Simulation summary

monoclinic PbCd₂SeTe₂ (010) (Cm, no. 8), film thickness 11.3 Å by HSE06 hybrid DFT -> E_vac − E_CBM 3.3 eV